First-principles data

hybrid DFT (HSE06) gives Hf-site Fe in monoclinic HfO2 (spin-polarized, total moment 5 μB at charge state -1 and 4 μB at charge state -2) a transition level above valence band (-1/-2) of 3.56 eV and a transition level below conduction band (-1/-2) of 2.16 eV. r²SCAN+rVV10 + spin-orbit coupling gives Fe on W's site beside a vacancy of S in free-standing monolayer 2H-WS2 (remark: such values missed their lab check) a transition level above valence band (-1/-2) of 2.21 eV, a transition level below conduction band (-1/-2) of -0.50 eV and a transition level relative to the vacuum level (-1/-2) of -3.51 eV. G0W0@r²SCAN + r²SCAN relaxation energies predicts that W on Ga's site in beta-Ga2O3 [C2/m] (on the 4i site with 6 O neighbours at a mean 2.00 Å) (remark: spin-orbit coupling matters here, and is left out; less sure for a partly filled d or f shell; an unsure finite-size correction; the host's gap may be too narrow; not converged with the cell's size; not checked against measurements) has a transition level above valence band (+3/+2) of 2.06 eV. hybrid DFT (HSE06) gives Si on Ga's site in free-standing monolayer GaSe (remark: one charge is never the lowest in HSE06 (negative U); such values missed their lab check) a transition level above valence band (+1/0) of 2.19 eV, a transition level below conduction band (+1/0) of 0.66 eV, a transition level relative to the vacuum level (+1/0) of -4.12 eV, a transition level above valence band (0/-1) of 2.11 eV, a transition level below conduction band (0/-1) of 0.74 eV and a transition level relative to the vacuum level (0/-1) of -4.20 eV. hybrid DFT (HSE06) predicts that Si-site Au in 4H-CSi (site 2b, first coordination shell 4 × C, average site–C distance 1.89 Å) (remark: spin-orbit coupling matters here, and is left out; less sure for a partly filled d or f shell; the host's gap may be too narrow) has a transition level above valence band (-2/-3) of 2.62 eV and a transition level below conduction band (-2/-3) of 0.52 eV. dielectric-dependent range-separated hybrid r²SCAN gives Y_ad on free-standing ML h-BN (remark: the electrons may not be bound; such values missed their lab check) a transition level above valence band (0/-1) of 6.65 eV and a transition level relative to the vacuum level (0/-1) of -1.19 eV. HSE06 + a hydrogenic model with r²SCAN's band mass gives O-site F in anatase O2Ti [I41/amd, No. 141] (remark: the host's gap is unsure; this method missed its lab check) a transition level above valence band (+1/0) of 3.68 eV and a transition level below conduction band (+1/0) of 0.00 eV. DFT (r2SCAN) predicts that O_i in a-In-Ga-Zn-O (In:Ga:Zn = 2:1:2) (site forming a peroxide O–O dimer in charge state 0, first O bound to Zn (1.94 Å) and Zn (1.95 Å), second to Ga (1.90 Å) and Zn (2.10 Å)) (remark: a learned potential made the glass; not checked against measurements, and a related check on crystals missed; one site in one model) has a transition level above valence band (0/-2) of 0.70 eV. DD-RSH-CAM predicts that Mo-site La in 3R-MoS2 (remark: the carriers may be the host's own; may be too deep; less sure for a partly filled d or f shell; a lower state may be missing; this method missed its lab check) has a transition level above valence band (0/-1) of 0.14 eV, a transition level below conduction band (0/-1) of 1.24 eV, a transition level above valence band (-1/-2) of 0.61 eV and a transition level below conduction band (-1/-2) of 0.77 eV. DFT (r2SCAN) predicts that Si-site Pt in low quartz (O2Si) (spin-polarized, total moment 1 μB at charge state +1 and 2 μB at charge state 0) (remark: the spin is unsure; this method missed its lab check) has a transition level above valence band (+1/0) of 0.84 eV and a transition level below conduction band (+1/0) of 5.76 eV. hybrid DFT (HSE06) predicts that Si on Al's site in YAl3N4 [Cm] (an ordered alloy, on the 2a site with 4 N neighbours at a mean 1.96 Å) (remark: the host's gap may be too narrow; this method missed its lab check) has a transition level above valence band (+1/-1) of 3.61 eV and a transition level below conduction band (+1/-1) of 0.13 eV. dielectric-dependent range-separated hybrid r²SCAN gives a vanadium substituent on the Se sublattice of unsupported monolayer 2H-WSe2 (remark: such values missed their lab check) a transition level above valence band (+1/0) of 0.58 eV, a transition level below conduction band (+1/0) of 2.00 eV, a transition level relative to the vacuum level (+1/0) of -5.19 eV, a transition level above valence band (0/-1) of 1.90 eV, a transition level below conduction band (0/-1) of 0.68 eV and a transition level relative to the vacuum level (0/-1) of -3.87 eV. DD-RSH-CAM predicts that H at an interstitial site in wurtzite GaN (remark: this method missed its lab check) has a transition level above valence band (+1/-1) of 3.25 eV and a transition level below conduction band (+1/-1) of 0.39 eV. r²SCAN with HSE06 band edges predicts that vanadium (V, which isn't a vacancy) on Ta's site in B-Ta2O5 [C2/c] (remark: less sure for a partly filled d or f shell; the host's gap is unsure; this method missed its lab check) has a transition level above valence band (0/-1) of 2.75 eV, a transition level below conduction band (0/-1) of 1.99 eV, a transition level above valence band (-1/-2) of 3.45 eV, a transition level below conduction band (-1/-2) of 1.29 eV, a transition level above valence band (-2/-3) of 4.25 eV and a transition level below conduction band (-2/-3) of 0.49 eV. DD-r²SCAN gives Zn on La's site in hexagonal La2O3 [P-3m1] (net spin 0 μB at charge -1 and 1 μB at charge -2) (remark: one charge is never the lowest (negative U); the host itself traps this carrier about as well) a transition level above valence band (-1/-2) of 5.45 eV and a transition level below conduction band (-1/-2) of 0.58 eV. HISS gives a complex of a substitutional Au atom and a substitutional Sb atom in diamond cubic Si (spin-polarized, total moment 2 μB at charge state 0 and 1 μB at charge state -1) (remark: the spin is unsure; this method missed its lab check) a transition level above valence band (0/-1) of 0.96 eV and a transition level below conduction band (0/-1) of 0.46 eV.